DFT results

Compound & Case & Method & Remark & Result \\
\hline
P at the Σ5 (001) twist grain boundary in fcc Cu & substituting for Cu 1.1 Å from the boundary plane, one solute atom per 0.64 nm² & r²SCAN & this method missed its lab check & segregation energy from a substitutional site in bulk Cu (negative if bound) -0.50 eV \\
Rh at the coincidence interface of Cu(111) with N-terminated TiN(111) & one solute atom per 0.66 nm², matched at 4:3 surface cells, rotated by 30°, TiN strained by -2.4% and -2.4% & GGA-PBEsol & not checked against measurements; an idealized interface, with no sites tried inside the TiN & segregation energy from a substitutional site in bulk Cu (negative if bound) (most stable site) 0.02 eV \\
Sb at the coincidence interface between Cu(111) and bcc Ta(110) & one solute atom per 0.78 nm², with Ta strained 3.1% and -2.7% to fit a 14:10 surface-cell match at 10.2° rotation & RPBE & not checked against measurements; an idealized interface, with no sites tried inside the Ta & segregation energy from a substitutional site in bulk Cu (negative if bound) (most stable site) -0.62 eV \\